First-principles data

| Formula | Case | Functional | Remark | Result |
|---|---|---|---|---|
| heavily tin-doped GaN (P63mc, 6.25% of the gallium replaced, 2.7×10²¹ dopant atoms/cm³) | periodic array of neutral dopants, at the undoped r2SCAN lattice, site symmetry 3m | DFT-r2SCAN | not checked against measurements | avg. NN bond length at the Sn atom 2.064 Å; minimum nearest-neighbour distance of Sn 2.058 Å; maximum nearest-neighbour distance of Sn 2.083 Å; displacement of the Sn atom from its ideal lattice site 0.02 Å; average bond length of the replaced host atom before doping 1.948 Å |
| InAs (F-43m) with Sn on 3.7% of the In sites (6.6×10²⁰ cm⁻³) | periodic array of neutral dopants, at the undoped r2SCAN+rVV10 lattice, site symmetry -43m | DFT-r2SCAN | not checked against measurements | avg. NN bond length at the Sn atom 2.649 Å; displacement of the Sn atom from its ideal lattice site 0.00 Å; average bond length of the replaced host atom before doping 2.634 Å |
| tin-doped SiGe (F-43m) with a dopant concentration of 8.7×10²⁰ atoms/cm³ (3.7% of the germanium replaced) | ordered alloy, periodic array of neutral dopants, at the undoped r2SCAN lattice, site symmetry -43m | DFT-r2SCAN | not checked against measurements | avg. NN bond length at the Sn atom 2.522 Å; displacement of the Sn atom from its ideal lattice site 0.00 Å; average bond length of the replaced host atom before doping 2.402 Å |
| tin-doped InAs (F-43m) with a dopant concentration of 5.6×10²⁰ atoms/cm³ (3.12% of the indium replaced) | periodic array of neutral dopants, at the undoped r2SCAN+rVV10 lattice, site symmetry -43m | DFT-r2SCAN | not checked against measurements | avg. NN bond length at the Sn atom 2.649 Å; displacement of the Sn atom from its ideal lattice site 0.00 Å; average bond length of the replaced host atom before doping 2.634 Å |
| bulk GaAs (F-43m) in which Sn substitutes for 6.25% of the Ga (N_Sn = 1.4×10²¹ cm⁻³) | periodic array of neutral dopants, at the undoped r2SCAN lattice, site symmetry -43m | DFT-r2SCAN | not checked against measurements | avg. NN bond length at the Sn atom 2.617 Å; displacement of the Sn atom from its ideal lattice site 0.00 Å; average bond length of the replaced host atom before doping 2.454 Å |
| hexagonal SiC (4H, P6₃mc) with 1.0×10²¹ Sn atoms/cm³ occupying 2.08% of the C positions | periodic array of neutral dopants, site beside 4 Si (hexagonal), at the undoped r2SCAN lattice, site symmetry 3m | DFT-r2SCAN | not checked against measurements; another form is close in energy, and other methods may prefer it | avg. NN bond length at the Sn atom 2.279 Å; minimum nearest-neighbour distance of Sn 2.275 Å; maximum nearest-neighbour distance of Sn 2.290 Å; displacement of the Sn atom from its ideal lattice site 0.01 Å; average bond length of the replaced host atom before doping 1.886 Å; mean lattice strain Δa/a on cell relaxation 0.803 % |
| heavily tin-doped GaN (P63mc, 2.78% of the gallium replaced, 1.2×10²¹ dopant atoms/cm³) | periodic array of neutral dopants, at the undoped r2SCAN lattice, site symmetry 3m | DFT-r2SCAN | not checked against measurements | avg. NN bond length at the Sn atom 2.059 Å; minimum nearest-neighbour distance of Sn 2.055 Å; maximum nearest-neighbour distance of Sn 2.071 Å; displacement of the Sn atom from its ideal lattice site 0.00 Å; average bond length of the replaced host atom before doping 1.948 Å |
| hexagonal SiC (4H, P6₃mc) with 1.0×10²¹ Sn atoms/cm³ occupying 2.08% of the Si positions | periodic array of neutral dopants, site beside 4 C (hexagonal), at the undoped r2SCAN lattice, site symmetry 3m | DFT-r2SCAN | not checked against measurements; another form is close in energy, and other methods may prefer it | avg. NN bond length at the Sn atom 2.090 Å; minimum nearest-neighbour distance of Sn 2.088 Å; maximum nearest-neighbour distance of Sn 2.094 Å; displacement of the Sn atom from its ideal lattice site 0.00 Å; average bond length of the replaced host atom before doping 1.888 Å; mean lattice strain Δa/a on cell relaxation 0.328 % |
| hexagonal SiC (4H, P6₃mc) with 1.3×10²¹ Sn atoms/cm³ occupying 2.78% of the C positions | periodic array of neutral dopants, site beside 4 Si (hexagonal), at the undoped r2SCAN lattice, site symmetry 3m | DFT-r2SCAN | not checked against measurements; another form is close in energy, and other methods may prefer it | avg. NN bond length at the Sn atom 2.264 Å; minimum nearest-neighbour distance of Sn 2.258 Å; maximum nearest-neighbour distance of Sn 2.280 Å; displacement of the Sn atom from its ideal lattice site 0.02 Å; average bond length of the replaced host atom before doping 1.886 Å; mean lattice strain Δa/a on cell relaxation 1.091 % |
| tin-doped SiGe (F-43m) with a dopant concentration of 3.7×10²⁰ atoms/cm³ (1.56% of the silicon replaced) | ordered alloy, periodic array of neutral dopants, at the undoped r2SCAN lattice, site symmetry -43m | DFT-r2SCAN | not checked against measurements | avg. NN bond length at the Sn atom 2.567 Å; displacement of the Sn atom from its ideal lattice site 0.00 Å; average bond length of the replaced host atom before doping 2.402 Å |